Computed values

Task: estimate the Boltzmann transport at a constant relaxation time (r²SCAN's bands fitted to HSE06's, with spin-orbit coupling) result for Cu2CdSiS4 [Pmc2_1, orthorhombic].
Answer: n-type PF_best/PF_worst at 600 K and the optimal doping for the best axis 1.6, best-to-worst-axis S²σ ratio at 600 K, at the hole concentration that maximizes the best-axis S²σ 8.0 and hole complexity factor at 600 K and p = 10²¹ cm⁻³ 1.3